With DFT (r2SCAN), we obtain for osbornite (titanium nitride) (metal: Cs, role: anode) a specific capacity Q for Cs at potentials ≥ 0.05 V of 0 mAh/g.